Computed values

When AlPd3AgNi (P-6m2) is calculated with EAM (force field), the GH is 16.82 GPa, the Hill Young's modulus EH is 48.43 GPa, the c11 is 170.3 GPa, the c12 is 137.8 GPa, the c13 is 81.18 GPa and the c33 is 262.1 GPa.